When K₂CuIBr₆ (space group I4/mmm) is calculated with r²SCAN+rVV10, the volume is 33.7 Å³/atom.

We ran r²SCAN on Nd3Cu3Sb4 (space group I-43d) and found that its volume is 23.2 Å³/atom.

When K₃TaBr₈ (space group P6₃mc) is calculated with r²SCAN+rVV10, the volume is 32.5 Å³/atom.

We ran r²SCAN+U on YVF₇ (space group P2₁/c) and found that its volume is 13.6 Å³/atom.

We ran r²SCAN on Cs2SrHgF6 (space group Fm-3m) and found that its volume is 20.4 Å³/atom.

We ran r²SCAN+rVV10 on Rb₂Sc₂PaS₆ (space group C2/m) and found that its volume is 27.3 Å³/atom.

When Ba3Ga2Al4 (space group P-6m2) is calculated with r²SCAN, the volume is 30.5 Å³/atom.

We ran r²SCAN on NaCaTiTaO₆ (space group Pc) and found that its volume is 11.4 Å³/atom.

When RbLiWS₄ (space group P2₁/m) is calculated with r²SCAN+rVV10, the volume is 26.5 Å³/atom.

We ran r²SCAN on Np₂ONS (space group P3m1) and found that its volume is 17.5 Å³/atom.

We ran r²SCAN+rVV10 on PBr₃ (space group Pnma) and found that its volume is 31.6 Å³/atom.

We ran r²SCAN+U on Sr₂CrTaO₆ (space group I4/m) and found that its volume is 12.3 Å³/atom.

We ran r²SCAN+rVV10 on KNa₂SbI₆ (space group R3) and found that its volume is 40.3 Å³/atom.

We ran r²SCAN+rVV10 on NH₄PH₂Se₂ (space group Cmme) and found that its volume is 13.7 Å³/atom.

We ran r²SCAN+U on Rb₃PbNp₂O₉ (space group P3̄m1) and found that its volume is 16.1 Å³/atom.

When Ti4C3Sb (space group P63/mmc) is calculated with r²SCAN, the volume is 12.4 Å³/atom.